First-principles data

CH3CHC* → CH2CHC* + H* on Mo(321) / rev-vdW-DF2 / breaking C-H bond distance at the TS 1.49 Å / magnitude of the TS imaginary frequency with the slab atoms held fixed 950 cm-1 / q_Bader(ads) at the TS -1.37 e / zero-point energy correction to the forward activation energy -0.11 eV
amorphous In-Ga-Zn oxide (In:Ga:Zn = 5:1:6), In atom (with a share of the trapped electrons; neighbours O at 2.20, 2.23 and 2.25 Å; nearest metal Zn at 2.72 Å; 1.54 Å from the defect) at an O vacancy (charge 0; the missing O was bonded to 3 In and 1 Zn; nearest metals In at 1.5 Å, Zn at 1.8 Å, In at 2.3 Å, In at 2.9 Å and Zn at 3.3 Å) / r2SCAN (remark: such values missed their lab check, which had only other elements; a learned potential made the glass; the sign means little, as η is near 1) / C_Q(¹¹⁵In) 216 MHz / EFG asymmetry parameter η 0.91
the gas-phase reaction Se(SiMe3)2 + NH3 → Se(SiMe3)(NH2) + SiHMe3 / transition-state theory on CCSD(T)//PBE0-D3(BJ) (remark: not checked against measurements; a lower saddle may have been missed; the barrier from the reactants' complex may be much higher) / log10(k_obs/s⁻¹) under pseudo-first-order conditions, 100 Pa co-reactant, 200 °C -40.5 / log10(k_obs/s⁻¹) under pseudo-first-order conditions, 100 Pa co-reactant, 300 °C -32.9 / log10(k_obs/s⁻¹) under pseudo-first-order conditions, 100 Pa co-reactant, 400 °C -27.5
gaseous TiCl4(NH3), name: amminetetrachlorotitanium / binary-encounter-Bethe (BEB) theory on Hartree-Fock orbitals with an ωB97M-V threshold (remark: not checked against measurements; Hartree-Fock's electronic state may differ from DFT's) / total electron ionization cross section at 12 eV 0.277 Å² / total electron ionization cross section at 15 eV 2.05 Å² / total electron ionization cross section at 20 eV 6.42 Å² / total electron ionization cross section at 30 eV 12.3 Å² / total electron ionization cross section at 50 eV 17.1 Å² / total electron ionization cross section at 70 eV 18.0 Å²
CHCHCH on Co/Si-terminated CoSi2(110) / rev-vdW-DF2 / minimum adsorbate–surface C–Si distance 1.87 Å / minimum adsorbate–surface C–Co distance 2.08 Å / length of the longest C-H bond within the adsorbed species 1.10 Å / carbon–carbon bond length in the adsorbate 1.42 Å
quartz (silicon(IV) oxide) (space group P3221), Cu_{Si}, charge +1, spin 2, about C2 symmetry, nucleus: O with 2 Si at 1.61 to 1.62 Å, 4.01 Å from the atom with the most spin, mean of 2 alike / r2SCAN on HSE06 geometries (remark: a lower, rearranged state exists) / ¹⁷O NQCC -4.87 MHz / Voronoi spin population of the atom 0.043 electrons
one Re adatom on free-standing graphene with a V2(H)4 divacancy, i.e. one H bonded to each of the 4 rim atoms / rev-vdW-DF2 on r2SCAN+rVV10 geometries (remark: not checked against measurements; a trap on the path costs more to leave; the highest hop lies on one face, not in the crossing; assumes that the spin changes freely; leaving the opening costs more) / penetration barrier through the sheet from the landing site 0.65 eV
gas-phase ion-pair formation e⁻ + SiCl3(StBu) → SiCl3⁻ + StBu⁺ (rearranged) + e⁻ / ωB97M-V//ωB97X-D3(BJ) (remark: not checked against measurements) / thermochemical onset at 0 K 7.08 eV